Simulation summary

crystal, space group, system, method, remark, result, lab value
HfW2TiO8, Cmm2, -0.75% biaxial strain in the (001) plane, LDA, -, DOS near E_F (about ±0.4 eV) 0.473 states/eV per atom, -
lautite (CuAsS), Pnma, -, r2SCAN, -, DOS near E_F (about ±0.4 eV) 0.079 states/eV per atom, -
Sr2FeO3F, P4/nmm, -, r2SCAN, doubtful, DOS near E_F (about ±0.4 eV) 0.121 states/eV per atom; spin polarisation of the electronic states near the Fermi level -45.75 %, -
W5MoN6, P-6m2, +1.5% biaxial strain in the (0001) plane, PBE, -, DOS near E_F (about ±0.4 eV) 0.562 states/eV per atom; strain energy per atom 8.963 meV per atom; average in-plane stress (tensile positive) 9.158 GPa, -
NbSi5C6, P3m1, -, RPBE, -, DOS near E_F (about ±0.4 eV) 0.199 states/eV per atom, -
In, I4/mmm, -, PBE+D3(BJ), doubtful, DOS near E_F (about ±0.4 eV) 0.489 states/eV per atom, -
ordered Sn0.5Si0.25Ge0.25Te2, Imm2, -, SCAN, -, DOS near E_F (about ±0.4 eV) 0.501 states/eV per atom, -
TaNb5C6, P-6m2, on the lattice of TaNb5N6, PBEsol, -, DOS near E_F (about ±0.4 eV) 0.698 states/eV per atom, -
WSTe, Pm, -1% uniaxial strain along [010], LDA, -, DOS near E_F (about ±0.4 eV) 0.281 states/eV per atom, -
TaMo3S8, Imm2, "+4.5% biaxial strain in the (010) plane, other dimensions held", rev-vdW-DF2, -, DOS near E_F (about ±0.4 eV) 0.277 states/eV per atom; strain energy per atom 54.85 meV per atom; average in-plane stress (tensile positive) 10.15 GPa, -
IrPtNi6Si8, Pm, -, r2SCAN, -, DOS near E_F (about ±0.4 eV) 0.260 states/eV per atom, -
B2 MnAu, Pm-3m, -, r2SCAN, -, DOS near E_F (about ±0.4 eV) 0.428 states/eV per atom; largest local spin magnetic moment μ_spin 4.179 Bohr magnetons, "MnAu (distorted CsCl type, P4/mmm): ordered moment = 3.5 μB (for Mn)"